Computed values

[r²SCAN+rVV10 shifted to the HSE06 gap] NbSnI₆ (C2/m): refractive index at long wavelengths = 2.70, electronic permittivity = 7.27, refractive index at 589 nm = 2.49, birefringence at long wavelengths = 0.592, birefringence at 589 nm = 0.241, onset of direct absorption at 1 per μm = 0.99 eV
[r²SCAN shifted to the HSE06 gap] phosphorus pentoxide (P₂O₅) (Fdd2): refractive index at long wavelengths = 1.57, electronic permittivity = 2.47, refractive index at 589 nm = 1.58, birefringence at long wavelengths = 0.046, birefringence at 589 nm = 0.048, Abbe number = 84 [experimental value: refractive index 1.545 (orthorhombic, at 589 nm, least principal value, metastable phase), size of the birefringence 0.044 (orthorhombic (metastable))]
[r²SCAN+U shifted to the HSE06 gap] K₂CrCO₇P (P2₁/m): refractive index at long wavelengths = 1.60, electronic permittivity = 2.58, refractive index at 589 nm = 1.62, birefringence at long wavelengths = 0.097, birefringence at 589 nm = 0.103, Abbe number = 46
[r²SCAN shifted to the HSE06 gap] BiBa₂KO₅ (Immm): refractive index at long wavelengths = 1.95, electronic permittivity = 3.81, refractive index at 589 nm = 2.02, birefringence at long wavelengths = 0.066, birefringence at 589 nm = 0.078, Abbe number = 17
[r²SCAN shifted to the HSE06 gap] Tb₂GeNbN₅ (Cmc2₁): refractive index at long wavelengths = 2.95, electronic permittivity = 8.72, refractive index at 589 nm = 3.21, birefringence at long wavelengths = 0.320, birefringence at 589 nm = 0.236, onset of direct absorption at 1 per μm = 1.50 eV
[r²SCAN+U shifted to the HSE06 gap] VPaRbO₄ (Imma): refractive index at long wavelengths = 1.96, electronic permittivity = 3.82, refractive index at 589 nm = 2.03, birefringence at long wavelengths = 0.138, birefringence at 589 nm = 0.166, onset of direct absorption at 1 per μm = 2.75 eV
[r²SCAN+rVV10 shifted to the HSE06 gap] AuKTe (Pmma): refractive index at long wavelengths = 2.73, electronic permittivity = 7.44, refractive index at 589 nm = 3.28, birefringence at long wavelengths = 1.108, birefringence at 589 nm = 2.158, onset of direct absorption at 1 per μm = 1.76 eV
[r²SCAN+rVV10 shifted to the HSE06 gap] NpRbS₂ (R3̄m): refractive index at long wavelengths = 2.42, electronic permittivity = 5.88, refractive index at 589 nm = 2.54, birefringence at long wavelengths = 0.591, birefringence at 589 nm = 0.799, onset of direct absorption at 1 per μm = 1.46 eV
[r²SCAN shifted to the HSE06 gap] LaCuO3 (Pnma): refractive index at long wavelengths = 3.27, electronic permittivity = 10.7, refractive index at 589 nm = 4.95, birefringence at long wavelengths = 0.133, birefringence at 589 nm = 0.398, onset of direct absorption at 1 per μm = 2.25 eV
[r²SCAN shifted to the HSE06 gap] PdAg₂TlF₈ (Cmmm): refractive index at long wavelengths = 2.16, electronic permittivity = 4.67, refractive index at 589 nm = 2.88, birefringence at long wavelengths = 0.596, birefringence at 589 nm = 1.788, onset of direct absorption at 1 per μm = 1.72 eV
[r²SCAN+U+rVV10 shifted to the HSE06 gap] MnHgRb₂Br₆ (C2/m): refractive index at long wavelengths = 2.02, electronic permittivity = 4.10, refractive index at 589 nm = 2.19, birefringence at long wavelengths = 0.065, birefringence at 589 nm = 0.091, onset of direct absorption at 1 per μm = 2.61 eV
[r²SCAN+rVV10 shifted to the HSE06 gap] Tl2CeBr6 (R-3): refractive index at long wavelengths = 2.11, electronic permittivity = 4.46, refractive index at 589 nm = 2.28, birefringence at long wavelengths = 0.063, birefringence at 589 nm = 0.087, onset of direct absorption at 1 per μm = 2.54 eV
[r²SCAN+rVV10 shifted to the HSE06 gap] PtRb₅O₂Se (P4/mmm): refractive index at long wavelengths = 1.83, electronic permittivity = 3.34, refractive index at 589 nm = 1.91, birefringence at long wavelengths = 0.114, birefringence at 589 nm = 0.161, onset of direct absorption at 1 per μm = 2.68 eV
[r²SCAN+rVV10 shifted to the HSE06 gap] La₂SbN (Pnma): refractive index at long wavelengths = 3.54, electronic permittivity = 12.5, refractive index at 589 nm = 4.02, birefringence at long wavelengths = 0.733, birefringence at 589 nm = 0.389, onset of direct absorption at 1 per μm = 0.57 eV
[r²SCAN shifted to the HSE06 gap] Na2CdPdF6 (P21/c): refractive index at long wavelengths = 1.53, electronic permittivity = 2.33, refractive index at 589 nm = 1.54, birefringence at long wavelengths = 0.078, birefringence at 589 nm = 0.086, Abbe number = 44
[r²SCAN shifted to the HSE06 gap with spin–orbit coupling] TlHIBr (R3m): refractive index at long wavelengths = 1.94, electronic permittivity = 3.78, refractive index at 589 nm = 2.04, birefringence at long wavelengths = 0.208, birefringence at 589 nm = 0.234, Abbe number = 13
[r²SCAN shifted to the HSE06 gap] BaLu2O4 (Cmcm): refractive index at long wavelengths = 1.97, electronic permittivity = 3.89, refractive index at 589 nm = 2.00, birefringence at long wavelengths = 0.048, birefringence at 589 nm = 0.054, Abbe number = 44
[r²SCAN+rVV10 shifted to the HSE06 gap] C₁₀H₁₁CdNO₈ (P1̄): refractive index at long wavelengths = 1.75, electronic permittivity = 3.05, refractive index at 589 nm = 1.79, birefringence at long wavelengths = 0.265, birefringence at 589 nm = 0.301, Abbe number = 22
[r²SCAN shifted to the HSE06 gap] RuNaRbO₃ (C2/c): refractive index at long wavelengths = 2.07, electronic permittivity = 4.28, refractive index at 589 nm = 2.22, birefringence at long wavelengths = 0.398, birefringence at 589 nm = 0.574, onset of direct absorption at 1 per μm = 2.48 eV
[r²SCAN+U shifted to the HSE06 gap] TiCr₂La₂RaO₉ (Cmmm): refractive index at long wavelengths = 2.26, electronic permittivity = 5.11, refractive index at 589 nm = 2.34, birefringence at long wavelengths = 0.031, birefringence at 589 nm = 0.042, Abbe number = 22
[r²SCAN+rVV10 shifted to the HSE06 gap] SnTl₄Se₄ (P2₁/c): refractive index at long wavelengths = 3.08, electronic permittivity = 9.47, refractive index at 589 nm = 3.83, birefringence at long wavelengths = 0.077, birefringence at 589 nm = 0.197, onset of direct absorption at 1 per μm = 1.80 eV
[r²SCAN+rVV10 shifted to the HSE06 gap] UHSI (R3m): refractive index at long wavelengths = 2.47, electronic permittivity = 6.08, refractive index at 589 nm = 2.67, birefringence at long wavelengths = 0.249, birefringence at 589 nm = 0.412, onset of direct absorption at 1 per μm = 2.67 eV
[r²SCAN+rVV10 shifted to the HSE06 gap] SnLiCsBr₆ (P312): refractive index at long wavelengths = 1.79, electronic permittivity = 3.22, refractive index at 589 nm = 1.85, birefringence at long wavelengths = 0.019, birefringence at 589 nm = 0.035, Abbe number = 16
[r²SCAN shifted to the HSE06 gap] Hf2ON2 (P1): refractive index at long wavelengths = 2.49, electronic permittivity = 6.20, refractive index at 589 nm = 2.59, birefringence at long wavelengths = 0.035, birefringence at 589 nm = 0.042, Abbe number = 20
[r²SCAN shifted to the HSE06 gap] cesium tetrafluoroborate (CsBF₄) (Pnma): refractive index at long wavelengths = 1.39, electronic permittivity = 1.92, refractive index at 589 nm = 1.39, birefringence at long wavelengths = 0.002, birefringence at 589 nm = 0.002, Abbe number = 120 [experimental value: refractive index 1.35 (orthorhombic, single value listed)]
[r²SCAN shifted to the HSE06 gap] RhNaRb₂H₆ (P3̄m1): refractive index at long wavelengths = 1.69, electronic permittivity = 2.84, refractive index at 589 nm = 1.73, birefringence at long wavelengths = 0.012, birefringence at 589 nm = 0.016, Abbe number = 24
[r²SCAN+rVV10 shifted to the HSE06 gap] PtRb₂I₂Cl₄ (I4/mmm): refractive index at long wavelengths = 2.21, electronic permittivity = 4.90, refractive index at 589 nm = 2.62, birefringence at long wavelengths = 0.422, birefringence at 589 nm = 0.977, onset of direct absorption at 1 per μm = 2.02 eV
[r²SCAN shifted to the HSE06 gap] Cu₃(PO₄)₂·H₂O (C2/c): refractive index at long wavelengths = 1.79, electronic permittivity = 3.19, refractive index at 589 nm = 1.83, birefringence at long wavelengths = 0.114, birefringence at 589 nm = 0.133, Abbe number = 23
[r²SCAN+U shifted to the HSE06 gap] Li3V5O8 (C2/m): refractive index at long wavelengths = 2.86, electronic permittivity = 8.18, birefringence at long wavelengths = 1.221, birefringence at 589 nm = 1.403, onset of direct absorption at 1 per μm = 1.20 eV, theoretical onset above band gap = 0.15 eV
[r²SCAN+rVV10 shifted to the HSE06 gap] EuKRb₂Cl₆ (R3̄m): refractive index at long wavelengths = 1.55, electronic permittivity = 2.40, refractive index at 589 nm = 1.58, birefringence at long wavelengths = 0.009, birefringence at 589 nm = 0.014, onset of direct absorption at 1 per μm = 2.77 eV
[r²SCAN+rVV10 shifted to the HSE06 gap] UBa₂Rb₂S₆ (C2/m): refractive index at long wavelengths = 2.09, electronic permittivity = 4.36, refractive index at 589 nm = 2.25, birefringence at long wavelengths = 0.113, birefringence at 589 nm = 0.165, onset of direct absorption at 1 per μm = 2.76 eV
[r²SCAN+U+rVV10 shifted to the HSE06 gap] FeKRbCl₄ (P2₁): refractive index at long wavelengths = 1.63, electronic permittivity = 2.64, refractive index at 589 nm = 1.65, birefringence at long wavelengths = 0.016, birefringence at 589 nm = 0.017, Abbe number = 40